Relaxed structures from a DFT study of an O vacancy near the interface of orthorhombic HfO2(100) on amorphous SiO2

They can include metastable forms and reference structures, such as a clean host or a free molecule. Learned potentials proposed many of the starting structures, and made any amorphous part.

A reaction's end (H2Hf50O173Si37), relaxed in HSE06:
262
Lattice="11.2608 0 0 0.0512 11.2991 0 0 0 25.829" pbc="T T T"
O 11.165 10.207 0.019
O 6.717 1.062 0.139
O 2.905 5.992 0.136
O 4.968 7.628 0.223
O 9.278 1.882 0.267
O 0.382 6.753 0.277
O 7.267 8.843 0.26
O 4.896 4.144 0.396
O 2.449 10.888 0.355
Hf 9.091 4.093 0.931
Hf 2.394 1.816 0.955
Hf 1.118 4.964 0.986
Hf 3.551 9.257 1.045
Hf 11.253 8.549 1.159
Hf 5.883 2.78 1.332
Hf 4.625 5.852 1.291
Hf 6.802 10.672 1.257
Hf 10.419 0.592 1.427
Hf 8.209 7.351 1.362
O 8.752 10.699 1.747
O 4.222 1.604 1.787
O 10.873 3.688 1.847
O 6.569 6.175 1.857
O 1.856 8.412 1.864
O 0.93 1.073 2.448
O 7.66 3.31 2.401
O 5.301 10.038 2.386
O 2.007 3.36 2.454
O 9.879 7.891 2.517
O 3.159 5.543 2.614
O 8.86 5.571 2.554
O 4.148 7.851 2.628
O 6.454 1 2.714
O 10.99 10.169 2.655
O 0.702 6.122 2.925
O 5.274 4.024 2.998
O 7.475 8.62 2.965
O 3.005 10.682 3.016
O 9.756 1.612 3.098
Hf 4.578 0.497 3.59
Hf 0.246 2.821 3.609
Hf 7.03 5.086 3.622
Hf 2.409 7.288 3.594
Hf 9.227 9.643 3.687
Hf 5.631 8.543 3.943
Hf 7.909 1.792 4.006
Hf 3.408 4.045 3.998
Hf 10.252 6.266 4.001
Hf 1.249 10.819 3.968
O 3.488 1.958 4.464
O 10.295 4.215 4.516
O 5.796 6.487 4.462
O 1.242 8.736 4.487
O 8.061 11.041 4.517
O 0.499 1.269 5.015
O 7.261 3.544 5.032
O 9.522 8.059 5.024
O 5.038 10.303 5.003
O 2.731 5.791 5.085
O 1.661 3.523 5.212
O 8.423 5.794 5.186
O 3.918 8.039 5.227
O 10.662 10.324 5.237
O 6.151 1.282 5.304
O 9.118 2.012 5.741
O 4.645 4.241 5.705
O 0.164 6.501 5.709
O 6.913 8.781 5.663
O 2.445 11.036 5.708
Hf 0.057 8.585 6.243
Hf 2.278 1.779 6.26
Hf 9.049 4.058 6.271
Hf 4.537 6.309 6.252
Hf 6.807 10.836 6.258
Hf 10.305 0.614 6.593
Hf 5.812 2.855 6.645
Hf 1.338 5.1 6.639
Hf 8.067 7.385 6.572
Hf 3.619 9.625 6.593
O 6.378 6.199 7.097
O 1.894 8.51 7.118
O 4.089 1.73 7.181
O 10.875 3.952 7.159
O 8.62 10.782 7.155
O 0.809 1.125 7.584
O 9.841 7.921 7.613
O 5.371 10.194 7.628
O 7.582 3.417 7.691
O 3.12 5.635 7.661
O 8.725 5.653 7.805
O 4.241 7.933 7.832
O 10.977 10.163 7.793
O 6.468 1.147 7.948
O 1.958 3.37 7.913
O 0.744 6.231 8.329
O 7.478 8.519 8.314
O 9.714 1.733 8.405
O 5.212 3.932 8.409
O 3.044 10.765 8.357
Hf 4.691 0.627 8.934
Hf 0.157 2.86 8.922
Hf 6.895 5.186 8.883
Hf 2.474 7.386 8.852
Hf 9.168 9.691 8.851
Hf 1.196 10.774 9.134
Hf 10.148 6.384 9.157
Hf 7.874 1.903 9.324
Hf 3.391 4.005 9.333
Hf 5.658 8.658 9.268
O 1.188 8.721 9.639
O 5.651 6.565 9.67
O 10.258 4.321 9.812
O 8.213 11.205 9.932
O 3.482 1.937 9.974
O 0.585 1.208 10.101
O 2.696 5.798 10.231
O 9.539 8.124 10.204
O 5.118 10.421 10.223
O 10.638 10.328 10.326
O 7.246 3.69 10.38
O 8.353 5.941 10.358
O 3.846 8.155 10.509
O 6.133 1.442 10.603
O 1.57 3.515 10.609
O 6.948 8.915 10.937
O 4.61 4.28 11.034
O 11.234 6.529 10.996
O 9.084 2.192 11.12
O 2.224 10.81 11.097
Hf 4.413 6.369 11.418
Hf 0.095 8.623 11.409
Hf 2.117 1.55 11.5
Hf 8.98 4.249 11.46
Hf 9.927 0.406 11.645
Hf 6.678 10.918 11.642
Hf 1.192 5.235 11.841
Hf 8.176 7.526 11.807
Hf 5.861 3.032 12.09
O 6.335 6.326 12.133
O 1.785 8.202 12.272
Hf 3.305 9.461 12.272
O 10.767 3.966 12.517
O 0.236 1.477 12.624
O 8.41 11.05 12.553
O 2.968 5.785 12.806
O 3.424 1 12.928
O 8.737 5.783 12.935
O 9.832 8.164 12.857
O 10.941 10.282 12.89
O 5.127 10.349 13.039
O 6.037 1.254 13.111
O 4.58 7.696 13.145
O 7.436 3.782 13.194
O 1.831 3.276 13.261
Si 0.219 2.859 13.442
Si 6.065 7.188 13.546
O 7.247 8.235 13.514
O 4.486 3.407 13.55
Si 4.733 0.498 13.748
O 0.766 5.839 13.752
Si 10.281 9.268 13.982
Si 7.797 5.131 14.106
O 2.685 9.842 14.141
Si 2.242 6.114 14.297
Si 3.117 3.499 14.358
O 6.463 5.974 14.59
O 0.281 8.714 14.808
O 10.902 2.684 14.9
O 9.163 9.642 15.092
O 2.852 4.876 15.153
O 2.502 7.429 15.172
Si 1.853 8.921 15.153
O 4.681 0.644 15.377
O 2.781 2.324 15.424
O 8.718 4.98 15.421
O 0.355 0.406 16.039
Si 4.009 1.799 16.327
Si 11.047 1.888 16.308
O 9.401 7.392 16.409
O 4.952 3.128 16.453
Si 9.431 5.799 16.634
Si 9.163 8.987 16.589
O 1.778 9.566 16.657
O 10.929 5.238 16.888
O 9.593 1.706 16.956
Si 0.557 10.509 17.142
O 7.372 2.893 17.225
O 0.668 2.82 17.285
O 7.752 9.205 17.397
O 10.415 9.693 17.365
Si 5.959 3.529 17.642
O 3.58 1.411 17.849
Si 8.437 2 18.029
Si 0.142 4.164 18.026
O 6.108 5.101 17.991
O 8.674 5.457 18.014
O 0.855 0 18.515
O 7.81 0.603 18.573
H 10.301 3.85 18.916
Si 7.342 5.734 18.854
Si 7.085 8.872 18.86
O 5.459 2.779 18.976
O 1.314 4.711 18.976
O 7.228 7.3 19.087
H 8.887 2.696 19.23
O 5.507 9.144 19.221
Si 4.155 1.895 19.309
O 1.6 7.156 19.704
O 9.954 0.065 19.992
O 7.934 9.706 19.966
Si 0.298 11.025 19.983
Si 8.416 11.243 19.95
O 4.619 0.599 20.125
O 0.531 9.468 20.234
O 7.47 5.037 20.296
Si 1.51 5.646 20.256
O 3.236 2.742 20.37
O 3.147 9.046 20.583
Si 1.653 8.431 20.687
Si 4.765 8.946 20.669
O 2.893 5.259 20.967
O 0.943 0.606 21.129
O 7.851 0.783 21.212
O 5.194 4.181 21.258
O 5.2 7.543 21.35
Si 3.638 3.925 21.445
O 0.385 5.605 21.448
Si 6.685 4.595 21.629
Si 4.685 0.298 21.718
O 5.24 10.071 21.742
O 7.443 3.283 22.181
O 1.151 7.987 22.163
O 3.241 0.463 22.363
Si 7.253 1.696 22.37
O 5.691 1.296 22.498
Si 1.673 0.727 22.55
O 6.57 5.796 22.712
Si 0.542 6.59 22.747
Si 5.517 7.023 22.85
O 3.376 3.685 23.028
O 1.387 2.183 23.184
O 4.163 6.643 23.628
O 10.428 6.644 23.596
O 1.212 10.915 23.627
O 8.067 1.37 23.737
O 6.225 8.196 23.734
O 1.686 6.149 23.785
Si 2.533 2.865 24.144
Si 2.872 6.908 24.607
O 3.324 1.736 24.96
O 2.701 8.437 25.102
Si 7.908 1.897 25.232
Si 10.19 6.387 25.205
Si 5.895 8.66 25.224
Si 1.141 11.06 25.218
O 1.901 3.565 25.522
O 10.67 4.757 25.515
O 7.428 3.397 25.589
O 5.216 10.08 25.603
O 0.588 1.218 25.761
O 8.631 5.855 25.767
O 9.674 7.932 25.78
